Simulation summary

| crystal | space group | measured | functional | remark | result |
|---|---|---|---|---|---|
| InN6Sc4Y | #47 | - | PET-OMAD-S+D3(BJ) (machine-learned potential) | - | G_VRH 139.9 GPa; VRH Young's modulus 340.4 GPa; ν (Hill average) 0.217; polycrystalline P-wave velocity 8.337 km/s; transverse sound velocity vt of the polycrystalline aggregate 5.014 km/s; Debye characteristic temperature from elastic data 728.8 K |
| LaYAg2 | Fm-3m | - | PET-OMat-S (machine-learned potential) | - | G_VRH 15.52 GPa; VRH Young's modulus 42.63 GPa; elastic stiffness coefficient c11 76.66 GPa; elastic stiffness coefficient c12 45.99 GPa; elastic stiffness coefficient c44 15.64 GPa; ν (Hill average) 0.374 |
| AsISrZn | #166 | - | PET-OMat-S+D3(BJ) (machine-learned potential) | - | G_VRH 15.26 GPa; VRH Young's modulus 38.64 GPa; elastic stiffness coefficient c11 62.43 GPa; elastic stiffness coefficient c12 18.82 GPa; elastic stiffness coefficient c13 12.01 GPa; elastic stiffness coefficient c33 43.10 GPa |
| CSi | #58 | CSi (alpha, P63mc): Knoop hardness = 2480 kgf/mm² (abrasive grade, about 98% CSi); CSi (phase not stated): shear modulus = 186 GPa, Poisson's ratio = 0.17 (dense ceramic), longitudinal speed of sound = 11.7 km/s (ceramic, armour-grade tile, density 3.155 g/cm3, ultrasonic), transverse speed of sound = 7.74 km/s (ceramic, CSi-B grade, density 3.23 g/cm3); CSi (α, P63mc): Young's modulus = 490 GPa (single crystal, whisker, tensile modulus along whisker axis) | GGA-PBEsol | - | G_VRH 157.7 GPa; VRH Young's modulus 377.0 GPa; ν (Hill average) 0.195; empirically estimated Vickers hardness 23.82 GPa; polycrystalline P-wave velocity 11.64 km/s; transverse sound velocity vt of the polycrystalline aggregate 7.162 km/s |
| AsCsK2O4 | #121 | - | GGA-PBEsol | - | G_VRH 10.02 GPa; VRH Young's modulus 27.39 GPa; elastic stiffness coefficient c11 70.58 GPa; elastic stiffness coefficient c12 17.62 GPa; elastic stiffness coefficient c13 26.81 GPa |
| Ba4HIN2 | #166 | - | PET-MAD-S 1.6 (machine-learned potential) | - | G_VRH 21.25 GPa; VRH Young's modulus 53.48 GPa; elastic stiffness coefficient c11 65.91 GPa; elastic stiffness coefficient c12 25.07 GPa; elastic stiffness coefficient c13 20.63 GPa; elastic stiffness coefficient c33 67.38 GPa |
| stannite Ag2S4SiZn | - | - | GGA-PBEsol | - | G_VRH 22.68 GPa; VRH Young's modulus 61.67 GPa; elastic stiffness coefficient c11 87.90 GPa; elastic stiffness coefficient c12 61.34 GPa; elastic stiffness coefficient c13 64.94 GPa |
| TiTa2W3 | P4/mmm | - | PET-MAD-S 1.6 (machine-learned potential) | - | G_VRH 46.00 GPa; VRH Young's modulus 127.9 GPa; elastic stiffness coefficient c11 248.0 GPa; elastic stiffness coefficient c12 167.6 GPa; elastic stiffness coefficient c13 170.7 GPa; elastic stiffness coefficient c33 237.6 GPa |
| AgCaMgSi2 | #119 | - | MACE-MPA-0 (machine-learned potential) | - | G_VRH 36.16 GPa; VRH Young's modulus 91.22 GPa; elastic stiffness coefficient c11 112.9 GPa; elastic stiffness coefficient c12 26.30 GPa; elastic stiffness coefficient c13 42.18 GPa; elastic stiffness coefficient c33 131.1 GPa |
| Ti3VW2 | #123 | - | SevenNet-0 (machine-learned potential) | not the ground state | G_VRH 28.50 GPa; VRH Young's modulus 81.08 GPa; elastic stiffness coefficient c11 230.1 GPa; elastic stiffness coefficient c12 154.2 GPa; elastic stiffness coefficient c13 143.2 GPa; elastic stiffness coefficient c33 224.9 GPa |
| Cd6MgSe3Te4 | #160 | - | SevenNet-l3i5+D3(BJ) (machine-learned potential) | - | G_VRH 11.46 GPa; VRH Young's modulus 31.47 GPa; elastic stiffness coefficient c11 61.13 GPa; elastic stiffness coefficient c12 34.58 GPa; elastic stiffness coefficient c13 29.09 GPa; elastic stiffness coefficient c33 63.71 GPa |
| AgAuCs3I | #139 | - | MACE-MPA-0+D3(BJ) (machine-learned potential) | - | G_VRH 7.19 GPa; VRH Young's modulus 18.01 GPa; max. Γ phonon freq. (computed cell) 77.98 cm⁻¹; mixing energy relative to Cs3Au2I and Cs3Ag2I in the P4/mmm structure 1.128 meV atom⁻¹; ν (Hill average) 0.252; polycrystalline P-wave velocity 1.991 km/s |
| AlAuCdTe3 | #8 | - | GGA-PBEsol | - | G_VRH 16.79 GPa; VRH Young's modulus 45.28 GPa; ν (Hill average) 0.348; polycrystalline P-wave velocity 3.357 km/s; transverse sound velocity vt of the polycrystalline aggregate 1.619 km/s; Debye characteristic temperature from elastic data 172.3 K |
| Ge7Si4Sn | #1 | - | PET-MAD-S 1.6 (machine-learned potential) | - | G_VRH 41.82 GPa; VRH Young's modulus 104.4 GPa; max. Γ phonon freq. (computed cell) 466.1 cm⁻¹; mixing energy relative to Ge2Si and Sn2Si in the Imma structure 11.87 meV atom⁻¹; ν (Hill average) 0.248; empirically estimated Vickers hardness 6.314 GPa |
| Al2GaZr | #139 | - | PET-OMat-S (machine-learned potential) | - | G_VRH 73.23 GPa; VRH Young's modulus 178.1 GPa; elastic stiffness coefficient c11 176.7 GPa; elastic stiffness coefficient c12 94.95 GPa; elastic stiffness coefficient c13 54.05 GPa; elastic stiffness coefficient c33 183.5 GPa |
| ordered Cd0.25Hg0.25Zn0.5Te | #111 | - | Stillinger-Weber (force field) | - | G_VRH 18.30 GPa; VRH Young's modulus 48.64 GPa; elastic stiffness coefficient c11 67.95 GPa; elastic stiffness coefficient c12 40.70 GPa; elastic stiffness coefficient c13 36.32 GPa; elastic stiffness coefficient c33 64.99 GPa |